First-principles data

| compound | space group | system | method | result |
|---|---|---|---|---|
| In4Ga8O15(AsO4)2 | P321 | - | r2SCAN+rVV10 | theoretical energy gap 1.65 eV |
| Cs2SrCaBr6 | P21/c | (010) surface | r2SCAN | surface energy 0.24 J/m^2 |